Calculated properties

[BEEF-vdW on rescaled rev-vdW-DF2 geometries] subsurface interstitial H under the Cu(111) surface, 2.0 H atoms/nm², most stable site up to 2.15 Å deep (remark: the same calculation in rev-vdW-DF2 missed its lab check on pure metals): absorption energy (H taken from gaseous ½ H2, negative if exothermic) = 0.68 eV, energy relative to H on the surface = 0.69 eV
[RPBE on rescaled rev-vdW-DF2 geometries] subsurface interstitial C under the Si-terminated CoSi2(111) surface, 2.0 C atoms/nm², most stable site 2.58 to 5.16 Å deep (remark: the same calculation in rev-vdW-DF2 missed its lab check on pure metals; the thin clean slab is slightly more stable with its upper planes slid; a whole plane shifted sideways, so it may depend on the slab's size; metastable, as a structure with a displaced host atom lies lower): absorption energy (C taken from gaseous CH4 minus 2 H2, negative if exothermic) = 4.10 eV, energy relative to C on the surface = 0.59 eV
[rev-vdW-DF2] hydrogen interstitial in the subsurface region of Ru(0001), 1.7 H/nm², most stable site at a depth of 2.15–4.3 Å (remark: this method missed its lab check on pure metals): absorption energy (H taken from gaseous ½ H2, negative if exothermic) = 0.40 eV, energy relative to H on the surface = 1.01 eV
[r2SCAN+rVV10 on rescaled rev-vdW-DF2 geometries] fluorine interstitial in the subsurface region of W(110), energetically most favourable site up to 2.15 Å into the slab, at 1.8 F atoms per square nanometre (remark: the same calculation in rev-vdW-DF2 missed its lab check on pure metals): absorption energy (F taken from gaseous HF minus ½ H2, negative if exothermic) = 4.82 eV, energy relative to F on the surface = 6.12 eV
[RPBE on rescaled rev-vdW-DF2 geometries] interstitial carbon just below the silicon-terminated (011) surface of PtSi, axes b < a < c, 1.3 C atoms/nm², most stable site up to 2.37 Å deep (remark: the same calculation in rev-vdW-DF2 missed its lab check on pure metals; a host atom moved far off its site): absorption energy (C taken from gaseous CH4 minus 2 H2, negative if exothermic) = 4.31 eV, energy relative to C on the surface = 0.73 eV
[BEEF-vdW on rescaled rev-vdW-DF2 geometries] chlorine interstitial in the subsurface region of Pt(111), 2.1 Cl/nm², most stable site at a depth of 2.15–4.3 Å (remark: the same calculation in rev-vdW-DF2 missed its lab check on pure metals; a host atom moved far off its site): absorption energy (Cl taken from gaseous HCl minus ½ H2, negative if exothermic) = 4.28 eV, energy relative to Cl on the surface = 4.63 eV
[BEEF-vdW on rescaled rev-vdW-DF2 geometries] interstitial O atom in the subsurface layers of the Al/Co-terminated CoAl(110) slab, energetically most favourable site up to 2.15 Å into the slab, at 1.5 O atoms per square nanometre (remark: the same calculation in rev-vdW-DF2 missed its lab check on pure metals): absorption energy (O taken from gaseous H2O minus H2, negative if exothermic) = 1.53 eV, energy relative to O on the surface = 2.27 eV
[BEEF-vdW on rescaled rev-vdW-DF2 geometries] hydrogen interstitial in the subsurface region of Ir(111), 1.7 H/nm², most stable site at a depth of 2.15–4.3 Å (remark: the same calculation in rev-vdW-DF2 missed its lab check on pure metals): absorption energy (H taken from gaseous ½ H2, negative if exothermic) = 1.17 eV, energy relative to H on the surface = 1.49 eV
[rev-vdW-DF2] interstitial N atom in the subsurface layers of the Al/Ir-terminated IrAl(110) slab, 2.0 N/nm², most stable site at a depth of 2.15–4.3 Å (remark: this method missed its lab check on pure metals; a whole plane shifted sideways, so it may depend on the slab's size): absorption energy (N taken from gaseous NH3 minus 3/2 H2, negative if exothermic) = 3.91 eV, energy relative to N on the surface = 2.82 eV
[RPBE on rescaled rev-vdW-DF2 geometries] subsurface O_i in WSi2(112) (tetragonal, Si termination), energetically most favourable site up to 2.15 Å into the slab, at 1.2 O atoms per square nanometre (remark: the same calculation in rev-vdW-DF2 missed its lab check on pure metals; a host atom moved far off its site): absorption energy (O taken from gaseous H2O minus H2, negative if exothermic) = 2.28 eV, energy relative to O on the surface = 2.95 eV
[BEEF-vdW on rescaled rev-vdW-DF2 geometries] subsurface interstitial P under the Al-terminated Al3Ta(110) surface, 1.4 P atoms/nm², most stable site 2.15 to 5 Å deep (remark: the same calculation in rev-vdW-DF2 missed its lab check on pure metals; metastable, as a structure with a displaced host atom lies over 1 eV lower): absorption energy (P taken from gaseous PH3 minus 3/2 H2, negative if exothermic) = 3.70 eV, energy relative to P on the surface = 4.54 eV
[RPBE on rescaled rev-vdW-DF2 geometries] interstitial B atom in the subsurface layers of the Al/Sc-terminated Al3Sc(111) slab, 1.1 B/nm², most stable site at a depth of 2.15–4.3 Å (remark: the same calculation in rev-vdW-DF2 missed its lab check on pure metals; a host atom moved far off its site): absorption energy (B taken from gaseous BH3 minus 3/2 H2, negative if exothermic) = 0.33 eV, energy relative to B on the surface = 0.49 eV
[RPBE on rescaled rev-vdW-DF2 geometries] interstitial H atom in the subsurface layers of the Co/Si-terminated CoSi(100) slab, 1.3 H/nm², most stable site at a depth of 2.15–4.3 Å (remark: the same calculation in rev-vdW-DF2 missed its lab check on pure metals; the clean slab may be magnetic): absorption energy (H taken from gaseous ½ H2, negative if exothermic) = 0.89 eV
[rev-vdW-DF2] subsurface N_i in MoSi2(112) (tetragonal, Si termination), energetically most favourable site up to 2.15 Å into the slab, at 1.2 N atoms per square nanometre (remark: this method missed its lab check on pure metals): absorption energy (N taken from gaseous NH3 minus 3/2 H2, negative if exothermic) = 1.70 eV, energy relative to N on the surface = 1.80 eV
[BEEF-vdW on rescaled rev-vdW-DF2 geometries] interstitial oxygen just below the silicon-terminated (10-12) surface of NbSi2, 1.0 O/nm², most stable site at a depth of 2.15–4.3 Å (remark: the same calculation in rev-vdW-DF2 missed its lab check on pure metals): absorption energy (O taken from gaseous H2O minus H2, negative if exothermic) = 1.53 eV, energy relative to O on the surface = 2.93 eV
[rev-vdW-DF2] interstitial fluorine just below the silicon-terminated (10-12) surface of TaSi2, energetically most favourable site up to 2.15 Å into the slab, at 1.0 F atoms per square nanometre (remark: this method missed its lab check on pure metals; a host atom moved far off its site): absorption energy (F taken from gaseous HF minus ½ H2, negative if exothermic) = 1.86 eV, energy relative to F on the surface = 3.06 eV
[rev-vdW-DF2] interstitial nitrogen just below the silicon-terminated (111) surface of NiSi2, 2.0 N/nm², most stable site at a depth of 2.58–5.16 Å (remark: this method missed its lab check on pure metals; a whole plane shifted sideways, so it may depend on the slab's size): absorption energy (N taken from gaseous NH3 minus 3/2 H2, negative if exothermic) = 2.06 eV, energy relative to N on the surface = 0.65 eV
[rev-vdW-DF2] subsurface interstitial O under the Ru/Si-terminated CsCl-type RuSi(110) surface, 1.4 O/nm², most stable site at a depth of 2.15–4.3 Å (remark: this method missed its lab check on pure metals): absorption energy (O taken from gaseous H2O minus H2, negative if exothermic) = 3.29 eV, energy relative to O on the surface = 3.53 eV
[r2SCAN+rVV10 on rescaled rev-vdW-DF2 geometries] subsurface interstitial O under the ferromagnetic Ni(111) surface, energetically most favourable site up to 2.15 Å into the slab, at 2.1 O atoms per square nanometre (remark: the same calculation in rev-vdW-DF2 missed its lab check on pure metals): absorption energy (O taken from gaseous H2O minus H2, negative if exothermic) = 2.43 eV, energy relative to O on the surface = 2.55 eV
[rev-vdW-DF2] interstitial hydrogen just below the scandium-terminated (010) surface of ScSi, axes c < a < b, 1.7 H atoms/nm², most stable site up to 2.15 Å deep (remark: this method missed its lab check on pure metals): absorption energy (H taken from gaseous ½ H2, negative if exothermic) = 0.41 eV, energy relative to H on the surface = 0.74 eV
[rev-vdW-DF2] subsurface interstitial O under the Al-terminated γ-TiAl(110) surface, indices of the four-atom cell, 1.5 O atoms/nm², most stable site up to 2.15 Å deep (remark: this method missed its lab check on pure metals): absorption energy (O taken from gaseous H2O minus H2, negative if exothermic) = -1.47 eV, energy relative to O on the surface = 0.58 eV
[RPBE on rescaled rev-vdW-DF2 geometries] silicon interstitial in the subsurface region of Mo(111), 1.9 Si/nm², most stable site at a depth of 2.15–4.3 Å (remark: the same calculation in rev-vdW-DF2 missed its lab check on pure metals): absorption energy (Si taken from solid Si, negative if exothermic) = 4.53 eV, energy relative to Si on the surface = 6.12 eV
[r2SCAN+rVV10 on rescaled rev-vdW-DF2 geometries] interstitial Cl atom in the subsurface layers of the Al/Ni-terminated NiAl(110) slab, 1.4 Cl/nm², most stable site at a depth of 2.15–4.3 Å (remark: the same calculation in rev-vdW-DF2 missed its lab check on pure metals): absorption energy (Cl taken from gaseous HCl minus ½ H2, negative if exothermic) = 6.27 eV, energy relative to Cl on the surface = 7.41 eV
[r2SCAN+rVV10 on rescaled rev-vdW-DF2 geometries] interstitial C atom in the subsurface layers of the Ni/Si-terminated NiSi(111) slab, axes b < a < c, 1.3 C atoms/nm², most stable site up to 2.15 Å deep (remark: the same calculation in rev-vdW-DF2 missed its lab check on pure metals; a host atom moved far off its site): absorption energy (C taken from gaseous CH4 minus 2 H2, negative if exothermic) = 3.02 eV, energy relative to C on the surface = 0.99 eV
[RPBE on rescaled rev-vdW-DF2 geometries] subsurface interstitial F under the Rh(111) surface, 1.8 F atoms/nm², most stable site 2.15 to 4.3 Å deep (remark: the same calculation in rev-vdW-DF2 missed its lab check on pure metals; metastable, as a structure with a displaced host atom lies lower): absorption energy (F taken from gaseous HF minus ½ H2, negative if exothermic) = 5.43 eV, energy relative to F on the surface = 5.11 eV
[RPBE on rescaled rev-vdW-DF2 geometries] subsurface H interstitial at the Si-terminated C54 TiSi2(111) surface, axes a < b < c, 1.5 H atoms/nm², most stable site up to 2.15 Å deep (remark: the same calculation in rev-vdW-DF2 missed its lab check on pure metals; the clean surface is partly reconstructed): absorption energy (H taken from gaseous ½ H2, negative if exothermic) = 0.62 eV, energy relative to H on the surface = 0.77 eV
[RPBE on rescaled rev-vdW-DF2 geometries] hydrogen interstitial in the subsurface region of Nb(110), energetically most favourable site up to 2.15 Å into the slab, at 1.6 H atoms per square nanometre (remark: the same calculation in rev-vdW-DF2 missed its lab check on pure metals): absorption energy (H taken from gaseous ½ H2, negative if exothermic) = -0.10 eV, energy relative to H on the surface = 0.70 eV
[RPBE on rescaled rev-vdW-DF2 geometries] interstitial chlorine just below the aluminum-terminated (100) surface of RuAl, energetically most favourable site up to 2.15 Å into the slab, at 1.4 Cl atoms per square nanometre (remark: the same calculation in rev-vdW-DF2 missed its lab check on pure metals; a host atom moved far off its site): absorption energy (Cl taken from gaseous HCl minus ½ H2, negative if exothermic) = 5.42 eV, energy relative to Cl on the surface = 7.10 eV
[r2SCAN+rVV10 on rescaled rev-vdW-DF2 geometries] subsurface interstitial N under the ferromagnetic Co(0001) surface, energetically most favourable site up to 2.15 Å into the slab, at 2.1 N atoms per square nanometre (remark: the same calculation in rev-vdW-DF2 missed its lab check on pure metals): absorption energy (N taken from gaseous NH3 minus 3/2 H2, negative if exothermic) = 1.81 eV, energy relative to N on the surface = 0.96 eV
[r2SCAN+rVV10 on rescaled rev-vdW-DF2 geometries] interstitial oxygen just below the aluminum-terminated (110) surface of Al3Ti, energetically most favourable site up to 2.15 Å into the slab, at 1.4 O atoms per square nanometre (remark: the same calculation in rev-vdW-DF2 missed its lab check on pure metals): absorption energy (O taken from gaseous H2O minus H2, negative if exothermic) = -0.49 eV, energy relative to O on the surface = 1.56 eV
[RPBE on rescaled rev-vdW-DF2 geometries] subsurface interstitial O under the Si-terminated IrSi(011) surface, axes b < a < c, 1.3 O atoms/nm², most stable site up to 2.15 Å deep (remark: the same calculation in rev-vdW-DF2 missed its lab check on pure metals): absorption energy (O taken from gaseous H2O minus H2, negative if exothermic) = 2.37 eV, energy relative to O on the surface = 1.99 eV
[BEEF-vdW on rescaled rev-vdW-DF2 geometries] subsurface interstitial N under the Si-terminated MnP-type RhSi(011) surface, axes b < a < c, 1.3 N atoms/nm², most stable site 2.15 to 4.3 Å deep (remark: the same calculation in rev-vdW-DF2 missed its lab check on pure metals; a whole plane shifted sideways, so it may depend on the slab's size): absorption energy (N taken from gaseous NH3 minus 3/2 H2, negative if exothermic) = 3.21 eV, energy relative to N on the surface = 1.59 eV